Formula & Space group & Case & Method & Remark & Result \\
\hline
wurtzite ZnO & P63mc & C on O's site, net spin 3 μB at charge +1 and 2 μB at charge 0 & HISS & one charge is never the lowest (negative U); such values missed their lab check & lattice relaxation energy in charge state +1, starting from the relaxed structure of charge state 0 0.91 eV; dimensionless Huang–Rhys coupling constant S for the defect relaxing in charge state +1 from its charge 0 geometry 35; effective vibrational energy ħΩ of the charge +1 state along the +1/0 configuration coordinate 22 meV; lattice relaxation energy in charge state 0, starting from the relaxed structure of charge state +1 1.01 eV; dimensionless Huang–Rhys coupling constant S for the defect relaxing in charge state 0 from its charge +1 geometry 35; effective vibrational energy ħΩ of the charge 0 state along the +1/0 configuration coordinate 25 meV \\
c-indium oxide & - & point defect $\mathrm{Mg_{In}}$, In sublattice position coordinated by 6 O atoms, mean separation 2.19 Å, total spin magnetization 1 μB (charge state 0), 0 μB (charge state -1), metastable state of the -1 defect & HISS & the same atoms are lower as another defect; such values missed their lab check & lattice relaxation energy in charge state 0, starting from the relaxed structure of charge state -1 1.14 eV; dimensionless Huang–Rhys coupling constant S for the defect relaxing in charge state 0 from its charge -1 geometry 35; effective vibrational energy ħΩ of the charge 0 state along the 0/-1 configuration coordinate 29 meV; lattice relaxation energy in charge state -1, starting from the relaxed structure of charge state 0 1.57 eV; dimensionless Huang–Rhys coupling constant S for the defect relaxing in charge state -1 from its charge 0 geometry 39; effective vibrational energy ħΩ of the charge -1 state along the 0/-1 configuration coordinate 37 meV \\
gallium nitride (GaN) & - & $\mathrm{Fe_{Ga}}$-$\mathrm{F_{i}}$ pair, spin magnetic moments of 3 and 4 μB in charge states +1 and 0, respectively, metastable in charge state 0 & HISS & the same atoms are lower as another defect; may be a broken-symmetry spin state; the pair isn't bound at some charges; such values missed their lab check & lattice relaxation energy in charge state +1, starting from the relaxed structure of charge state 0 0.70 eV; dimensionless Huang–Rhys coupling constant S for the defect relaxing in charge state +1 from its charge 0 geometry 20; effective vibrational energy ħΩ of the charge +1 state along the +1/0 configuration coordinate 31 meV; lattice relaxation energy in charge state 0, starting from the relaxed structure of charge state +1 0.89 eV; dimensionless Huang–Rhys coupling constant S for the defect relaxing in charge state 0 from its charge +1 geometry 22; effective vibrational energy ħΩ of the charge 0 state along the +1/0 configuration coordinate 36 meV \\
monoclinic hafnium oxide & - & $\mathrm{Lu_{Hf}}$-$\mathrm{Va_{O}}$ pair, O sublattice position coordinated by 3 Hf atoms, mean separation 2.08 Å, total spin magnetization 0 μB (charge state +1), 1 μB (charge state 0), metastable state of the 0 defect & DD-r2SCAN & such values missed their lab check & lattice relaxation energy in charge state +1, starting from the relaxed structure of charge state 0 1.35 eV; dimensionless Huang–Rhys coupling constant S for the defect relaxing in charge state +1 from its charge 0 geometry 45; effective vibrational energy ħΩ of the charge +1 state along the +1/0 configuration coordinate 26 meV; lattice relaxation energy in charge state 0, starting from the relaxed structure of charge state +1 1.37 eV; dimensionless Huang–Rhys coupling constant S for the defect relaxing in charge state 0 from its charge +1 geometry 44; effective vibrational energy ħΩ of the charge 0 state along the +1/0 configuration coordinate 27 meV \\
α-alumina & - & point defect $\mathrm{Ta_{Al}}$, total magnetic moment 0 μB for q = +2 and 1 μB for q = +1 & HISS & such values missed their lab check & lattice relaxation energy in charge state +2, starting from the relaxed structure of charge state +1 1.28 eV; dimensionless Huang–Rhys coupling constant S for the defect relaxing in charge state +2 from its charge +1 geometry 16; effective vibrational energy ħΩ of the charge +2 state along the +2/+1 configuration coordinate 74 meV; lattice relaxation energy in charge state +1, starting from the relaxed structure of charge state +2 1.30 eV; dimensionless Huang–Rhys coupling constant S for the defect relaxing in charge state +1 from its charge +2 geometry 16; effective vibrational energy ħΩ of the charge +1 state along the +2/+1 configuration coordinate 73 meV \\
HZO (HfZrO$_4$) & #7 & point defect $\mathrm{O_{i}}$, total magnetic moment 1 μB for q = +1 and 0 μB for q = 0 & DD-r2SCAN & one charge is never the lowest (negative U); such values missed their lab check & lattice relaxation energy in charge state +1, starting from the relaxed structure of charge state 0 1.11 eV; dimensionless Huang–Rhys coupling constant S for the defect relaxing in charge state +1 from its charge 0 geometry 28; effective vibrational energy ħΩ of the charge +1 state along the +1/0 configuration coordinate 34 meV; lattice relaxation energy in charge state 0, starting from the relaxed structure of charge state +1 1.37 eV; dimensionless Huang–Rhys coupling constant S for the defect relaxing in charge state 0 from its charge +1 geometry 34; effective vibrational energy ħΩ of the charge 0 state along the +1/0 configuration coordinate 35 meV \\
silicon (Si) & - & $\mathrm{Ga_{Si}}$-$\mathrm{Cr_{i}}$ pair, total magnetic moment 4 μB for q = +1 and 5 μB for q = 0 & HISS & such values missed their lab check & lattice relaxation energy in charge state +1, starting from the relaxed structure of charge state 0 0.07 eV; dimensionless Huang–Rhys coupling constant S for the defect relaxing in charge state +1 from its charge 0 geometry 3.4; effective vibrational energy ħΩ of the charge +1 state along the +1/0 configuration coordinate 20 meV; lattice relaxation energy in charge state 0, starting from the relaxed structure of charge state +1 0.08 eV; dimensionless Huang–Rhys coupling constant S for the defect relaxing in charge state 0 from its charge +1 geometry 3.7; effective vibrational energy ħΩ of the charge 0 state along the +1/0 configuration coordinate 21 meV \\
magnesium oxide (MgO) & - & point defect $\mathrm{Hg_{Mg}}$, total magnetic moment 1 μB for q = +1 and 0 μB for q = 0 & r²SCAN & from an extrapolated curve; such values missed their lab check & lattice relaxation energy in charge state +1, starting from the relaxed structure of charge state 0 0.82 eV; dimensionless Huang–Rhys coupling constant S for the defect relaxing in charge state +1 from its charge 0 geometry 12 \\
zinc selenide (ZnSe) & - & point defect $\mathrm{Va_{Zn}}$, total magnetic moment 1 μB for q = -1 and 0 μB for q = -2 & r²SCAN & such values missed their lab check & lattice relaxation energy in charge state -1, starting from the relaxed structure of charge state -2 0.10 eV; dimensionless Huang–Rhys coupling constant S for the defect relaxing in charge state -1 from its charge -2 geometry 5.1; effective vibrational energy ħΩ of the charge -1 state along the -1/-2 configuration coordinate 11 meV; lattice relaxation energy in charge state -2, starting from the relaxed structure of charge state -1 0.12 eV; dimensionless Huang–Rhys coupling constant S for the defect relaxing in charge state -2 from its charge -1 geometry 6.2; effective vibrational energy ħΩ of the charge -2 state along the -1/-2 configuration coordinate 14 meV \\
rhombohedral lanthanum aluminate & #167 & point defect $\mathrm{Va_{La}}$, total magnetic moment 3 μB for q = 0 and 2 μB for q = -1 & DD-r2SCAN & the spin is unsure; from an extrapolated curve; such values missed their lab check & lattice relaxation energy in charge state 0, starting from the relaxed structure of charge state -1 1.08 eV; dimensionless Huang–Rhys coupling constant S for the defect relaxing in charge state 0 from its charge -1 geometry 30 \\
diamond (carbon) & - & point defect $\mathrm{Au_{C}}$, total magnetic moment 1 μB for q = +2 and 2 μB for q = +1 & HISS & the spin is unsure; such values missed their lab check & lattice relaxation energy in charge state +2, starting from the relaxed structure of charge state +1 0.23 eV; dimensionless Huang–Rhys coupling constant S for the defect relaxing in charge state +2 from its charge +1 geometry 7.9; effective vibrational energy ħΩ of the charge +2 state along the +2/+1 configuration coordinate 30 meV; lattice relaxation energy in charge state +1, starting from the relaxed structure of charge state +2 0.21 eV; dimensionless Huang–Rhys coupling constant S for the defect relaxing in charge state +1 from its charge +2 geometry 7.3; effective vibrational energy ħΩ of the charge +1 state along the +2/+1 configuration coordinate 29 meV \\
monoclinic gallium oxide & - & $\mathrm{N_{O}}$-$\mathrm{H_{i}}$ pair, O sublattice position coordinated by 3 Ga atoms, mean separation 1.87 Å, total spin magnetization 0 μB (charge state +2), 1 μB (charge state +1), metastable state of the +1 defect & HISS & a lower electronic state was found; one charge is never the lowest (negative U); the pair isn't bound at some charges; from an extrapolated curve; such values missed their lab check & lattice relaxation energy in charge state +1, starting from the relaxed structure of charge state +2 4.71 eV; dimensionless Huang–Rhys coupling constant S for the defect relaxing in charge state +1 from its charge +2 geometry 130 \\
zinc-blende GaSb & F-43m & Cr on Ga's site, net spin 3 μB at charge 0 and 4 μB at charge -1 & HSE & may be a broken-symmetry spin state; such values missed their lab check & lattice relaxation energy in charge state 0, starting from the relaxed structure of charge state -1 0.09 eV; dimensionless Huang–Rhys coupling constant S for the defect relaxing in charge state 0 from its charge -1 geometry 11; effective vibrational energy ħΩ of the charge 0 state along the 0/-1 configuration coordinate 8 meV; lattice relaxation energy in charge state -1, starting from the relaxed structure of charge state 0 0.09 eV; dimensionless Huang–Rhys coupling constant S for the defect relaxing in charge state -1 from its charge 0 geometry 11; effective vibrational energy ħΩ of the charge -1 state along the 0/-1 configuration coordinate 7 meV \\
gallium arsenide (GaAs) & - & point defect $\mathrm{W_{i}}$, total magnetic moment 3 μB for q = +3 and 2 μB for q = +2 & r²SCAN & one charge would lose its carrier to a band; such values missed their lab check & lattice relaxation energy in charge state +3, starting from the relaxed structure of charge state +2 0.14 eV; dimensionless Huang–Rhys coupling constant S for the defect relaxing in charge state +3 from its charge +2 geometry 9.9; effective vibrational energy ħΩ of the charge +3 state along the +3/+2 configuration coordinate 14 meV; lattice relaxation energy in charge state +2, starting from the relaxed structure of charge state +3 0.15 eV; dimensionless Huang–Rhys coupling constant S for the defect relaxing in charge state +2 from its charge +3 geometry 9.4; effective vibrational energy ħΩ of the charge +2 state along the +3/+2 configuration coordinate 15 meV \\
4H-silicon carbide & - & $\mathrm{Mg_{Si}}$-$\mathrm{P_{C}}$ pair, on the quasi-cubic site of C and the quasi-cubic site of Si, net spin 2 μB at charge +1 and 1 μB at charge 0 & HSE & the spin is unsure; such values missed their lab check & lattice relaxation energy in charge state +1, starting from the relaxed structure of charge state 0 0.36 eV; dimensionless Huang–Rhys coupling constant S for the defect relaxing in charge state +1 from its charge 0 geometry 5.8; effective vibrational energy ħΩ of the charge +1 state along the +1/0 configuration coordinate 53 meV; lattice relaxation energy in charge state 0, starting from the relaxed structure of charge state +1 0.39 eV; dimensionless Huang–Rhys coupling constant S for the defect relaxing in charge state 0 from its charge +1 geometry 6.1; effective vibrational energy ħΩ of the charge 0 state along the +1/0 configuration coordinate 57 meV \\
cubic BAs & F-43m & vacancy of As, net spin 0 μB at charge +1 and 1 μB at charge 0 & DD-r2SCAN & the same atoms are lower as another defect; such values missed their lab check & lattice relaxation energy in charge state +1, starting from the relaxed structure of charge state 0 0.06 eV; dimensionless Huang–Rhys coupling constant S for the defect relaxing in charge state +1 from its charge 0 geometry 2.1; effective vibrational energy ħΩ of the charge +1 state along the +1/0 configuration coordinate 29 meV; lattice relaxation energy in charge state 0, starting from the relaxed structure of charge state +1 0.06 eV; dimensionless Huang–Rhys coupling constant S for the defect relaxing in charge state 0 from its charge +1 geometry 2.1; effective vibrational energy ħΩ of the charge 0 state along the +1/0 configuration coordinate 29 meV \\
antiferrodistortive strontium titanate & - & point defect $\mathrm{Os_{Ti}}$, total magnetic moment 2 μB for q = 0 and 1 μB for q = -1 & HISS & depends on the cell's size; may include a distortion of the host itself; such values missed their lab check & lattice relaxation energy in charge state 0, starting from the relaxed structure of charge state -1 0.85 eV; dimensionless Huang–Rhys coupling constant S for the defect relaxing in charge state 0 from its charge -1 geometry 17; effective vibrational energy ħΩ of the charge 0 state along the 0/-1 configuration coordinate 38 meV; lattice relaxation energy in charge state -1, starting from the relaxed structure of charge state 0 0.82 eV; dimensionless Huang–Rhys coupling constant S for the defect relaxing in charge state -1 from its charge 0 geometry 16; effective vibrational energy ħΩ of the charge -1 state along the 0/-1 configuration coordinate 39 meV \\
monoclinic zirconia & - & point defect $\mathrm{Au_{Zr}}$, total magnetic moment 0 μB for q = +1 and 1 μB for q = 0 & HISS & one charge is never the lowest (negative U); from an extrapolated curve; such values missed their lab check & lattice relaxation energy in charge state +1, starting from the relaxed structure of charge state 0 4.35 eV \\
alpha-quartz germanium dioxide & - & point defect $\mathrm{S_{O}}$, spin magnetic moments of 0 and 1 μB in charge states +2 and +1, respectively, metastable in charge state +2 & r²SCAN & the same atoms are lower as another defect; from an extrapolated curve; such values missed their lab check & lattice relaxation energy in charge state +2, starting from the relaxed structure of charge state +1 1.66 eV \\
InGaZnO4 & P2/m & N on O's site next to Sn on In's site, with its cations ordered, on the In site with 6 O neighbours at a mean 2.19 Å and the O site with 3 In + 1 Zn neighbours at a mean 2.12 Å, net spin 2 μB at charge +2 and 1 μB at charge +1, in a metastable form at charge +1 & DD-r2SCAN & one charge is never the lowest (negative U); the pair isn't bound at some charges; such values missed their lab check & lattice relaxation energy in charge state +2, starting from the relaxed structure of charge state +1 0.94 eV; dimensionless Huang–Rhys coupling constant S for the defect relaxing in charge state +2 from its charge +1 geometry 33; effective vibrational energy ħΩ of the charge +2 state along the +2/+1 configuration coordinate 23 meV; lattice relaxation energy in charge state +1, starting from the relaxed structure of charge state +2 1.19 eV; dimensionless Huang–Rhys coupling constant S for the defect relaxing in charge state +1 from its charge +2 geometry 35; effective vibrational energy ħΩ of the charge +1 state along the +2/+1 configuration coordinate 30 meV \\
wurtzite AlN & P63mc & Pd on Al's site, net spin 2 μB at charge +1 and 3 μB at charge 0 & r²SCAN & such values missed their lab check & lattice relaxation energy in charge state +1, starting from the relaxed structure of charge state 0 0.55 eV; dimensionless Huang–Rhys coupling constant S for the defect relaxing in charge state +1 from its charge 0 geometry 13; effective vibrational energy ħΩ of the charge +1 state along the +1/0 configuration coordinate 30 meV; lattice relaxation energy in charge state 0, starting from the relaxed structure of charge state +1 0.63 eV; dimensionless Huang–Rhys coupling constant S for the defect relaxing in charge state 0 from its charge +1 geometry 15; effective vibrational energy ħΩ of the charge 0 state along the +1/0 configuration coordinate 33 meV \\
2H-WS2 & P63/mmc & vacancy of S, net spin 0 μB at charge 0 and 1 μB at charge -1 & HISS & such values missed their lab check & lattice relaxation energy in charge state 0, starting from the relaxed structure of charge state -1 0.11 eV; dimensionless Huang–Rhys coupling constant S for the defect relaxing in charge state 0 from its charge -1 geometry 6.2; effective vibrational energy ħΩ of the charge 0 state along the 0/-1 configuration coordinate 17 meV; lattice relaxation energy in charge state -1, starting from the relaxed structure of charge state 0 0.11 eV; dimensionless Huang–Rhys coupling constant S for the defect relaxing in charge state -1 from its charge 0 geometry 6.5; effective vibrational energy ħΩ of the charge -1 state along the 0/-1 configuration coordinate 17 meV \\
BN & F-43m & Fe on B's site, net spin 4 μB at charge +1 and 5 μB at charge 0, in a metastable form at charge +1 & DD-r2SCAN & a lower electronic state was found; such values missed their lab check & lattice relaxation energy in charge state +1, starting from the relaxed structure of charge state 0 0.39 eV; dimensionless Huang–Rhys coupling constant S for the defect relaxing in charge state +1 from its charge 0 geometry 3.6; effective vibrational energy ħΩ of the charge +1 state along the +1/0 configuration coordinate 90 meV; lattice relaxation energy in charge state 0, starting from the relaxed structure of charge state +1 0.45 eV; dimensionless Huang–Rhys coupling constant S for the defect relaxing in charge state 0 from its charge +1 geometry 3.9; effective vibrational energy ħΩ of the charge 0 state along the +1/0 configuration coordinate 101 meV \\
cuprite cuprous oxide & - & point defect $\mathrm{H_{i}}$, spin magnetic moments of 0 and 1 μB in charge states +1 and 0, respectively, metastable in charge state 0 & HISS & from an extrapolated curve; such values missed their lab check & lattice relaxation energy in charge state 0, starting from the relaxed structure of charge state +1 0.85 eV \\
zinc-blende GaP & F-43m & Rh on Ga's site, net spin 1 μB at charge +1 and 0 μB at charge 0 & HISS & the spin is unsure; a lower electronic state was found; such values missed their lab check & lattice relaxation energy in charge state +1, starting from the relaxed structure of charge state 0 0.29 eV; dimensionless Huang–Rhys coupling constant S for the defect relaxing in charge state +1 from its charge 0 geometry 26; effective vibrational energy ħΩ of the charge +1 state along the +1/0 configuration coordinate 10 meV; lattice relaxation energy in charge state 0, starting from the relaxed structure of charge state +1 0.29 eV; dimensionless Huang–Rhys coupling constant S for the defect relaxing in charge state 0 from its charge +1 geometry 18; effective vibrational energy ħΩ of the charge 0 state along the +1/0 configuration coordinate 15 meV \\
cubic yttrium oxide & #206 & point defect $\mathrm{Sb_{Y}}$, Y site surrounded by 6 O atoms averaging 2.28 Å away, m$_{tot}$(q = +1) = 1 μB, m$_{tot}$(q = 0) = 0 μB & HSE & one charge is never the lowest (negative U); such values missed their lab check & lattice relaxation energy in charge state +1, starting from the relaxed structure of charge state 0 1.36 eV; dimensionless Huang–Rhys coupling constant S for the defect relaxing in charge state +1 from its charge 0 geometry 35; effective vibrational energy ħΩ of the charge +1 state along the +1/0 configuration coordinate 34 meV; lattice relaxation energy in charge state 0, starting from the relaxed structure of charge state +1 1.43 eV; dimensionless Huang–Rhys coupling constant S for the defect relaxing in charge state 0 from its charge +1 geometry 38; effective vibrational energy ħΩ of the charge 0 state along the +1/0 configuration coordinate 33 meV \\
cadmium telluride (CdTe) & - & point defect $\mathrm{Mo_{Cd}}$, total magnetic moment 2 μB for q = +2 and 3 μB for q = +1 & HSE & such values missed their lab check & lattice relaxation energy in charge state +2, starting from the relaxed structure of charge state +1 0.36 eV; dimensionless Huang–Rhys coupling constant S for the defect relaxing in charge state +2 from its charge +1 geometry 42; effective vibrational energy ħΩ of the charge +2 state along the +2/+1 configuration coordinate 8 meV; lattice relaxation energy in charge state +1, starting from the relaxed structure of charge state +2 0.37 eV; dimensionless Huang–Rhys coupling constant S for the defect relaxing in charge state +1 from its charge +2 geometry 40; effective vibrational energy ħΩ of the charge +1 state along the +2/+1 configuration coordinate 9 meV \\
anatase (titanium dioxide) & - & point defect $\mathrm{Va_{Ti}}$, spin magnetic moments of 2 and 1 μB in charge states 0 and -1, respectively, metastable in charge state 0 & r²SCAN & one charge is never the lowest (negative U); such values missed their lab check & lattice relaxation energy in charge state -1, starting from the relaxed structure of charge state 0 1.77 eV \\
low quartz (silica) & - & $\mathrm{Al_{Si}}$-$\mathrm{Zr_{Si}}$ pair, spin magnetic moments of 2 and 1 μB in charge states +1 and 0, respectively, metastable in charge state +1 & HSE & the same atoms are lower as another defect; from an extrapolated curve; such values missed their lab check & lattice relaxation energy in charge state +1, starting from the relaxed structure of charge state 0 1.01 eV; dimensionless Huang–Rhys coupling constant S for the defect relaxing in charge state +1 from its charge 0 geometry 30 \\
germanium (Ge) & - & $\mathrm{S_{Ge}}$-$\mathrm{Sn_{Ge}}$ pair, total magnetic moment 0 μB for q = +2 and 1 μB for q = +1 & r²SCAN & depends on the cell's size; such values missed their lab check & lattice relaxation energy in charge state +2, starting from the relaxed structure of charge state +1 0.03 eV; dimensionless Huang–Rhys coupling constant S for the defect relaxing in charge state +2 from its charge +1 geometry 1.8; effective vibrational energy ħΩ of the charge +2 state along the +2/+1 configuration coordinate 15 meV; lattice relaxation energy in charge state +1, starting from the relaxed structure of charge state +2 0.02 eV; dimensionless Huang–Rhys coupling constant S for the defect relaxing in charge state +1 from its charge +2 geometry 1.7; effective vibrational energy ħΩ of the charge +1 state along the +2/+1 configuration coordinate 14 meV \\
beta-silicon nitride & - & $\mathrm{Ge_{Si}}$-$\mathrm{H_{i}}$ pair, total magnetic moment 0 μB for q = +1 and 1 μB for q = 0 & DD-r2SCAN & it has rearranged away from the named sites; one charge is never the lowest (negative U); from an extrapolated curve; such values missed their lab check & lattice relaxation energy in charge state 0, starting from the relaxed structure of charge state +1 3.48 eV \\